{"compound": "GaAlPSb", "space_group": "P3m1", "method": "DFT-r2SCAN", "calculated energy separation between the highest filled and lowest empty states [eV]": 0.000}
{"compound": "In7AlAs8", "space_group": "Pmm2", "system": "neutral In vacancy (site 4 of 5), 32-atom cell", "method": "DFT-PBEsol", "calculated energy separation between the highest filled and lowest empty states [eV]": 0.000}
{"compound": "tin silicide (SnSi₃)", "space_group": "P4̄m2", "method": "OFR2", "calculated energy separation between the highest filled and lowest empty states [eV]": 0.141}
{"compound": "Ga₆PAs₂Sb₃", "space_group": "P1", "method": "WC", "calculated energy separation between the highest filled and lowest empty states [eV]": 0.000}